First-principles data

According to PBE, a neutral interstitial F atom in rhombohedral Li2MgMn3O8 (R-3m) (28-atom cell) has a maximum host-atom displacement Δr_max of 0.185 Å. According to PBEsol, a substitutional Rb impurity at the Cs site in cubic Cs2CuF6 (Fm-3m) (25% Rb) has an a-axis lattice constant of 8.755 Å, a ⟨d⟩ from the doped site to its 12 NNs of 3.080 Å and a volume change per atom of -3.198 %. At the LDA level, triclinic ordered Sn0.375Si0.375Ge0.25 (P1) shows a DOS within ~0.4 eV of E_F of 0.280 states/eV per atom. At the PBE level, a (11-20)-oriented trigonal AlBNP surface (P3m1) (6.3 Å film) shows a γ_surf of 1.23 J m⁻². At the PBEsol level, a (110)-oriented tetragonal GdYN2 surface (P4/mmm) (7.3 Å film) shows a magnetization M of 1.75 μB/atom. According to MACE-MPA-0 (machine-learned potential), orthorhombic ordered Zr0.5Ti0.5O2 (Pmn21) has a mean atomic volume of 19.5 Å^3/atom. According to PBE+D3(BJ), a neutral interstitial N atom in C15 CaAl2 (Fd-3m) (24-atom cell) has a DOS within ~0.4 eV of E_F of 0.450 states/eV per atom. At the HSE06@PBE level, a sheet of PdPtCl4 (Pc) (1 layer) (remark: doubtful) shows an electron affinity χ of 4.77 eV. According to PBE, a (001)-cut slab of NiSi (about 9 Å thick) has a DOS within ~0.2 eV of E_F of 0.328 states/eV per atom. At the PBEsol level, a neutral interstitial H atom in zinc blende GaN (32-atom cell, Ga-rich) (remark: doubtful) shows a formation enthalpy of 2.71 eV. According to PBE, Ag substituting for Cd in CdSiN2 (R3m) (1 in 7) has a total magnetic moment per cell of 1.074 μB and a largest local spin magnetic moment μ_spin of 0.159 μB. At the r2SCAN level, the (11-20) surface of Na2PtC2 (P-3m1) (9.1 Å film) shows an average nearest-neighbor distance of 1.900 Å, a film thickness measured between the outermost atomic centers of 6.516 Å and a shortest interatomic distance of 1.268 Å. According to PBE, a substitutional Si impurity at the N site (site 1 of 3) in rhombohedral YSc4N5 (R-3m) (1 in 15) (remark: doubtful: the moment doesn't fit the electron count, so bands are partly filled on this k-mesh) has a calculated energy gap between occupied and unoccupied states of 0.000 eV. According to PBEsol+D3(BJ), a (001)-oriented orthorhombic BaH2 surface (11.6 Å film) (remark: doubtful: it includes the strain energy of another functional's geometry) has a γ_surf of 0.73 J m⁻². According to AM05, a neutral interstitial H atom in trigonal TaSiC2 (P3m1) (36-atom cell) has a DOS within ~0.4 eV of E_F of 0.292 states/eV per atom. At the LDA level, a 2D sheet of monoclinic ordered Sn0.5Ge0.5S2 (P2/m) (2 layers) shows a VBM depth below vacuum of 6.62 eV.